With MS2, we obtain for orthorhombic SnPbO2 in Cmc21 a hole mass (harmonic mean over directions) of 1.278 m_e.

Calculations on trigonal GaAlP2 in P3m1 (+1% [0001] uniaxial strain) with r²SCAN yield a hole mass (harmonic mean over directions) of 0.336 m_e, an energy relative to the unstrained cell of 1.139 meV/atom and a uniaxial stress, positive in tension of 1.778 GPa.

With GGA-PBE, we obtain for trigonal CdZn3S4 in P3m1 (-1.2% [1-100] uniaxial strain) a hole mass (harmonic mean over directions) of 0.493 m_e.

Calculations on tetragonal Ba2ZrTiO6 in P4/mmm (+3% axial strain along [110] at fixed cross-section) with revTPSS (remark: doubtful) yield a hole mass (harmonic mean over directions) of 1.296 m_e.

Calculations on tetragonal Cu6TaVSe8 in P-4m2 with GGA-PBEsol yield a hole mass (harmonic mean over directions) of 0.568 m_e.

With GGA-PBE, we obtain for trigonal MgZn2O3 in P3m1 (under biaxial strain of -3% in the (10-10) plane) a hole mass (harmonic mean over directions) of 0.784 m_e, an energy relative to the unstrained cell of 12.52 meV/atom and a mean in-plane stress, positive in tension of -5.181 GPa.

With GGA-PBEsol, we obtain for SrZnAsI in Pmm2 (remark: doubtful) a hole mass (harmonic mean over directions) of 2.250 m_e.

With vdW-DF, we obtain for rhombohedral ScInAlGaO6 in R3 ((0001) in-plane biaxial strain of -2.25%, no out-of-plane cell relaxation) (remark: doubtful) a hole mass (harmonic mean over directions) of 2.027 m_e.

Calculations on B6N5P in Cm (-1.2% biaxial strain in the (001) plane) with GFN1-xTB (tight binding) (remark: doubtful) yield a hole mass (harmonic mean over directions) of 0.585 m_e.

With GGA-PBE, we obtain for a sheet of GeSnI4 (biaxially strained in plane by -1.5%) (remark: doubtful) a hole mass (harmonic mean over directions) of 1.282 m_e.

With rSCAN, we obtain for rock-salt silver chloride in Fm-3m (+1.5% axial strain along [110] at fixed cross-section) (remark: doubtful) a hole mass (harmonic mean over directions) of 0.690 m_e.

Calculations on cubic CsRbO in F-43m ((001) in-plane biaxial strain of -1.5%, no out-of-plane cell relaxation) with r²SCAN (remark: doubtful) yield a hole mass (harmonic mean over directions) of 2.478 m_e.

Calculations on a sheet of InSe (+1.5% biaxial strain in its plane) with GGA-PBE yield a hole mass (harmonic mean over directions) of 2.836 m_e, an energy relative to the unstrained cell of 3.052 meV/atom and a mean in-plane stress, positive in tension of 0.873 N/m.

Calculations on hexagonal InGaS2 in P-6m2 with r2SCAN+D4 yield a hole mass (harmonic mean over directions) of 0.413 m_e.

Calculations on tetragonal potassium hexafluoroantimonate (KSbF6) in P42/mcm (at p = 5 GPa) with WC yield a hole mass (harmonic mean over directions) of 4.956 m_e.

Calculations on Cd2MgWO6 in I4/m (on the lattice of Sr2MgWO6) with GGA-PBE (remark: doubtful) yield a hole mass (harmonic mean over directions) of 2.912 m_e.

Calculations on a sheet of Mo2S3Te (biaxially strained in plane by -1.5%) with r²SCAN yield a hole mass (harmonic mean over directions) of 4.050 m_e, an energy relative to the unstrained cell of 7.284 meV/atom and a mean in-plane stress, positive in tension of -2.467 N/m.

With r²SCAN, we obtain for TlGaSeTe in Fmmm a hole mass (harmonic mean over directions) of 0.386 m_e.

Calculations on rhombohedral Cd3Zn4S4Se3 in R3m with GGA-PBE yield a hole mass (harmonic mean over directions) of 0.405 m_e.

With GGA-PBE, we obtain for cubic Mg3BiH3 in Pm-3m a hole mass (harmonic mean over directions) of 0.559 m_e.

Calculations on orthorhombic KBiSn2O6 in Amm2 with r²SCAN yield a hole mass (harmonic mean over directions) of 1.614 m_e.

Calculations on orthorhombic MgPbZr2S6 in Pmm2 with GGA-PBEsol yield a hole mass (harmonic mean over directions) of 0.917 m_e.

Calculations on trigonal Ga3P2As in P3m1 ((0001) in-plane biaxial strain of +1.6%, no out-of-plane cell relaxation) with GLLB-SC yield a hole mass (harmonic mean over directions) of 0.188 m_e.

Calculations on hexagonal ZrSiC2 in P63mc (-1.5% [0001] uniaxial strain) with optB88-vdW yield a hole mass (harmonic mean over directions) of 0.706 m_e.